Simulation summary

r²SCAN predicts that ZrMg2 (Cmcm) has an ε1 at 633 nm of -9.9 and an imaginary dielectric function ε2(633 nm) of 20.
r²SCAN predicts that CoCaH4 (Cmcm) has a heat of formation of -0.43 eV per atom.
r²SCAN gives Al2PtIrFe2Ti2 (P-4m2) (remark: metallic, and in good metals electrons carry most of the heat) a ratio of bulk modulus to shear modulus of 1.83, a longitudinal sound velocity vL of 5.68 km/s, a transverse sound velocity of 3.19 km/s, a mean sound speed of 3.55 km/s, a Debye temperature TD of 444 K and a minimum lattice thermal conductivity of 1.2 W/mK.
r²SCAN gives neptunium disilicide (I41/amd) an abs(m_spin) on Np (SOC) of 3.37 μ_B.
r²SCAN gives Ru2TaP (Cmcm) a g(EF) of 0.36 per eV per atom.
r²SCAN+rVV10 predicts that BiAuIn4Se8 (R3m) has a number of electrons in occupied 6s states per Bi atom of 2.0, an occupied Bi 6s band center relative to the valence band maximum of -9.86 eV, a number of electrons in occupied 6p states per Bi atom of 2.3, a number of electrons in occupied 5d states per Au atom of 9.7, an occupied Au 5d band center relative to the valence band maximum of -2.96 eV and a number of electrons in occupied 5s states per In atom of 1.0.
r²SCAN+rVV10 gives C11H8N2 (Cc) a heat of formation of 0.00 eV per atom.
r²SCAN predicts that Ra3CaSn2O6 (P-3m1) has an energy above the convex hull of 0.0 meV/atom, an atomization energy per atom of 4.97 eV per atom, a mass density of 7.22 g/cc and a formation energy with SOC of -2.462 eV per atom.
r²SCAN+rVV10 gives HfTeSe (P21/m) a heat of formation of -1.25 eV per atom.
r²SCAN predicts that Li2Se2O7 (Pnma) has an avg. Bader charge (Li) of 0.92 e, an avg. Bader charge (Se) of 2.94 e and an avg. Bader charge (O) of -1.10 e.
r²SCAN predicts that LaRhPb (P-62m) has an Im ε_inter at ħω = 3 eV of 15 and an Im ε_inter at ħω = 5 eV of 9.8.
r²SCAN gives UCuNaSe4 (P21/m) an abs(m_spin) on U (SOC) of 1.57 μ_B.